Calculated properties

## amorphous SiO2 with 4.1 OH per nm², RuO4 adsorbed on a full inhibitor layer of butylphosphonic acid (bound by BuPO3H2 + OH* → PC4H10O3* + H2O; 3.4 per nm²), less one molecule per cell,, 1.45 nm² cell
r²SCAN+rVV10 results
remark: not checked against measurements; one patch of a glass that a learned potential made; the slab has a lower form
molecular adsorption energy (negative if bound): -0.65 eV